First-principles data

hR24-tungsten triboride by r²SCAN -> density of states within about 0.4 eV of the Fermi level 0.101 states/eV per atom
tetragonal MnCo3Ga2 in P4/mmm by LDA -> density of states within about 0.4 eV of the Fermi level 0.730 states/eV per atom, spin polarisation near the Fermi level 41.04 %, largest spin moment on one atom 2.555 μB
In6GaP6Sb in Cm, neutral Ga-on-In antisite (site 2 of 6), 42-atom cell, from the pure elements by r²SCAN -> defect formation energy -0.1 eV
(100) monoclinic CaInO2Cl surface in C2/m, 16.2 Å film by GGA-PBEsol -> surface energy 0.8 J/m²
monoclinic Au2Ag3 in C2/m by r²SCAN -> lattice constant a 9.110 Å, lattice constant b 4.130 Å, lattice constant c 6.441 Å, density 13.71 g/cm³, mean distance to the nearest neighbour 2.892 Å, β of the conventional cell 134.2 °
Mg3Gd in Fm-3m, (110) surface, 7.7 Å film by GGA-PBEsol (remark: not the ground state) -> work function 3.7 eV
Hf2Co2In in P4/mbm by GGA-PBEsol -> elastic constant C33 214.3 GPa, elastic constant C44 77.71 GPa, Poisson's ratio (Hill average) 0.319, longitudinal speed of sound in a polycrystal 4.460 km/s, transverse speed of sound in a polycrystal 2.298 km/s, elastic Debye temperature 303.2 K
Sc2Cr2CSi2 in C2/m, neutral Si-on-C antisite, 28-atom cell by mBEEF -> density of states within about 0.4 eV of the Fermi level 0.411 states/eV per atom
(001) cubic PbTe2 surface in Pa-3, 11.4 Å film by HLE16 -> theoretical smallest direct gap 0.788 eV
trigonal PtAuGa2 in P-3m1, neutral V(Pt) center, 36-atom cell by HSE -> density of states within about 0.4 eV of the Fermi level 0.320 states/eV per atom
rhombohedral Mg2ScSbO6 in R3, neutral V(Mg) center (site 2 of 2), 40-atom cell, from the pure elements by SevenNet-l3i5 (machine-learned potential) -> defect formation energy 7.4 eV
tetragonal AgSn2 in I4/mmm by HSE -> density of states within about 0.4 eV of the Fermi level 0.349 states/eV per atom
trigonal CsRhSe2 in P-3m1, neutral V(Cs) center, 36-atom cell by vdW-DF-cx (remark: doubtful) -> net spin moment of the cell 0.002 μB, largest spin moment on one atom 0.000 μB
(11-20) rhombohedral RbBS2 surface in R-3c, 7.9 Å film by GGA-PBEsol -> ionization potential 4.1 eV
Cr2ZrS4, slab cut parallel to the (001) plane, about 11 Å thick (on the ordered crystal's own axes) by r²SCAN -> net moment 1.0 μB per atom
tetragonal Mg2Sc2Au3Zn in P-4m2, neutral Au(Zn) center, 32-atom cell by BEEF-vdW -> density of states within about 0.4 eV of the Fermi level 0.528 states/eV per atom
(001) orthorhombic MnNi5Zn6 surface in Immm, 5.6 Å film by r²SCAN -> work function 4.5 eV
orthorhombic Ta3MoS6Se2 in Imm2, Bi(Ta) center (next to 4 S and 2 Se), 1 in 6 by r²SCAN (remark: doubtful: it includes the strain energy of another functional's geometry) -> substitution energy 5.3 eV
rhombohedral TiBi2FeO6 in R3, neutral V(O) center (4-fold site), 30-atom cell, from the pure elements by GGA-PBEsol -> defect formation energy 3.6 eV
tetragonal Hf2TiSiO8 in I-4m2, Sc(Ti) center, 1 in 4 by AM05 -> theoretical widest gap near the Fermi level 3.876 eV, theoretical gap between filled and empty levels 0.000 eV
cubic Ca6Sn2O in Fm-3m, Mn(Sn) center, 1 in 8 by r²SCAN -> lattice constant a 9.862 Å, mean distance from the doped site to its 12 nearest neighbours 3.517 Å, change in volume per atom 0.894 %
tetragonal MgVO2 in I41/amd, Ti(V) center, 1 in 8 by r2SCAN-L -> net spin moment of the cell 1 μB, largest spin moment on one atom 2.463 μB
triclinic VNb4O12 in P1, Hf(Nb) center (site 2 of 4), 1 in 8 by PBEsol+DMFT -> largest lasting moment of a d shell in the paramagnet 0.997 μB, largest instantaneous moment of a d shell 1.591 μB
Ba5Bi2O2 in P4/mmm, neutral H interstitial, 36-atom cell, from the pure elements by PBEsol+D3 (remark: doubtful: it includes the strain energy of another functional's geometry) -> defect formation energy 0.1 eV